| Crystal | Case | Method | Remark | Result |
|---|---|---|---|---|
| amorphous In-Zn mixed oxide with a molar In-to-Zn ratio of 1:1 | O atom (bonded to 1 In and 3 Zn; 3.11 Å from the defect) at an O vacancy holding one H (charge -1; as H on metal; the missing O was bonded to 1 In and 3 Zn; nearest metals Zn at 1.8 Å, Zn at 2.1 Å, In at 2.2 Å, Zn at 2.4 Å and Zn at 3.3 Å) | HSE06 on r2SCAN geometries | such values missed their lab check; a learned potential made the glass; it may ionize in a larger cell; metals trap two of the electrons, and in HSE06 such forms are almost never as stable as charge +1 | ¹⁷O QCC (C_Q) -1.43 MHz |
| In-Ga-Zn oxide (amorphous, 5:1:3 metal atomic ratio) | O atom (bonded to 3 In and 1 Zn; 3.94 Å from the defect) at an O vacancy holding one H (charge +1; as H on metal; the missing O was bonded to 3 In and 1 Zn; nearest metals In at 2.0 Å, In at 2.2 Å, Zn at 2.2 Å, In at 2.7 Å and In at 3.5 Å) | r²SCAN | such values missed their lab check; a learned potential made the glass | ¹⁷O QCC (C_Q) 1.91 MHz; EFG asymmetry parameter η 0.73 |
| In-Ga-Zn oxide (amorphous, 1:1:2 metal atomic ratio) | O atom (bonded to 3 In at 2.03 to 2.13 Å), defect-free, melt-quenched sample 1 | r²SCAN | such values missed their lab check; a learned potential made the glass | ¹⁷O QCC (C_Q) 5.81 MHz; EFG asymmetry parameter η 0.38 |
| In-Ga-Zn oxide (amorphous, 10:1:1 metal atomic ratio) | O atom (bonded to 2 In and 2 Zn; 3.10 Å from the defect) at interstitial H (charge +1; as a hydroxyl; nearest metals Zn at 2.4 Å, In at 2.6 Å, Ga at 2.6 Å, In at 2.7 Å and In at 2.8 Å) | LAK on r2SCAN geometries | such values missed their lab check; a learned potential made the glass | ¹⁷O QCC (C_Q) 2.80 MHz |
| low-density a-InGaZnO4 (ρ = 4.75 g/cm³) | O atom (bonded to 1 In, 1 Ga and 1 Zn at 1.81 to 2.16 Å), defect-free, melt-quenched sample 5 | r²SCAN | such values missed their lab check; a learned potential made the glass; the sign means little, as η is near 1 | ¹⁷O QCC (C_Q) -3.65 MHz; EFG asymmetry parameter η 0.92 |
| amorphous In-Zn mixed oxide with a molar In-to-Zn ratio of 1:2 | O atom (bonded to 2 In and 2 Zn; 3.52 Å from the defect) at interstitial H (charge -1; as H on metal; nearest metals Zn at 1.7 Å, Zn at 1.8 Å, In at 2.1 Å, Zn at 3.1 Å and Zn at 3.7 Å) | LAK on r2SCAN geometries | such values missed their lab check; a learned potential made the glass; usually not the lowest form at this charge | ¹⁷O QCC (C_Q) -2.68 MHz |
| amorphous In-Ga mixed oxide with a molar In-to-Ga ratio of 1:1 | O atom (bonded to 4 In at 2.12 to 2.30 Å), defect-free, melt-quenched sample 3 | r²SCAN | such values missed their lab check; a learned potential made the glass | ¹⁷O QCC (C_Q) 1.55 MHz; EFG asymmetry parameter η 0.58 |
| amorphous In-Ga-Zn oxide (In:Ga:Zn = 4:2:3) | O atom (bonded to 1 Ga and 2 Zn; 3.83 Å from the defect) at interstitial H (charge +1; as a hydroxyl; nearest metals In at 2.6 Å, In at 2.7 Å, Zn at 2.9 Å, In at 3.2 Å and In at 3.3 Å) | HSE06 on r2SCAN geometries | such values missed their lab check; a learned potential made the glass; the sign means little, as η is near 1 | ¹⁷O QCC (C_Q) 3.28 MHz |
| amorphous In-Ga-Zn oxide (In:Ga:Zn = 1:2:1) | O atom (bonded to 2 In and 2 Ga; 3.51 Å from the defect) at interstitial H (charge -1; as H on metal; nearest metals Zn at 1.6 Å, In at 1.9 Å, Ga at 2.8 Å, In at 2.9 Å and In at 2.9 Å) | r²SCAN | such values missed their lab check; a learned potential made the glass; usually not the lowest form at this charge | ¹⁷O QCC (C_Q) 3.34 MHz; EFG asymmetry parameter η 0.54 |
| In2O3 with an amorphous structure | O atom (bonded to 3 In at 2.02 to 2.09 Å), defect-free, melt-quenched sample 3 | r²SCAN | such values missed their lab check; a learned potential made the glass | ¹⁷O QCC (C_Q) 5.14 MHz; EFG asymmetry parameter η 0.32 |
| amorphous In-Zn mixed oxide with a molar In-to-Zn ratio of 1:3 | O atom (bonded to 2 In and 2 Zn; 3.20 Å from the defect) at an O vacancy (charge 0; the missing O was bonded to 2 In and 2 Zn; nearest metals Zn at 1.5 Å, In at 1.9 Å, In at 2.4 Å, Zn at 2.6 Å and Zn at 3.0 Å) | LAK on r2SCAN geometries | such values missed their lab check; a learned potential made the glass; it may ionize in a larger cell; includes a lasting rearrangement of the glass; the sign means little, as η is near 1 | ¹⁷O QCC (C_Q) -2.77 MHz |
| In-Ga-Zn oxide (amorphous, 2:1:1 metal atomic ratio) | O atom (bonded to 3 In and 1 Ga; 3.99 Å from the defect) at interstitial H (charge -1; as a hydroxyl; nearest metals Zn at 2.5 Å, Zn at 2.6 Å, Ga at 2.7 Å, In at 2.8 Å and Ga at 3.0 Å) | HSE06 on r2SCAN geometries | such values missed their lab check; a learned potential made the glass; the structure isn't a minimum in HSE06; metals trap two of the electrons, and in HSE06 such forms are almost never as stable as charge +1; includes a lasting rearrangement of the glass | ¹⁷O QCC (C_Q) 4.66 MHz |
| In-Ga-Zn oxide (amorphous, 2:2:1 metal atomic ratio) | O atom (bonded to 3 In and 1 Zn at 1.98 to 2.31 Å), defect-free, melt-quenched sample 4 | HSE06 on r2SCAN geometries | such values missed their lab check; a learned potential made the glass | ¹⁷O QCC (C_Q) 1.96 MHz |
| In-Ga-Zn oxide (amorphous, 1:3:2 metal atomic ratio) | O atom (bonded to 2 Ga and 1 Zn; 2.55 Å from the defect) at an O vacancy holding one H (charge +1; as H on metal; the missing O was bonded to 2 In, 1 Ga and 1 Zn; nearest metals In at 2.1 Å, In at 2.2 Å, Ga at 2.2 Å, Zn at 2.6 Å and Zn at 3.6 Å) | r²SCAN | such values missed their lab check; a learned potential made the glass | ¹⁷O QCC (C_Q) -4.59 MHz; EFG asymmetry parameter η 0.89 |
| In-Ga-Zn oxide (amorphous, 3:1:2 metal atomic ratio) | O atom (bonded to 3 In; 3.10 Å from the defect) at an O vacancy (charge +2; the missing O was bonded to 2 In, 1 Ga and 1 Zn; nearest metals In at 2.1 Å, In at 2.3 Å, Ga at 2.4 Å, Zn at 2.9 Å and Ga at 3.3 Å) | HSE06 on r2SCAN geometries | such values missed their lab check; a learned potential made the glass; includes a lasting rearrangement of the glass; the sign means little, as η is near 1 | ¹⁷O QCC (C_Q) 4.41 MHz |
| amorphous Ga2O3 | O atom (bonded to 3 Ga; 3.46 Å from the defect) at interstitial H (charge -1; as a hydroxyl; nearest metals Ga at 2.4 Å, Ga at 2.7 Å, Ga at 2.8 Å, Ga at 2.9 Å and Ga at 3.1 Å) | LAK on r2SCAN geometries | such values missed their lab check; a learned potential made the glass; metals trap two of the electrons, and in HSE06 such forms are almost never as stable as charge +1 | ¹⁷O QCC (C_Q) 4.01 MHz |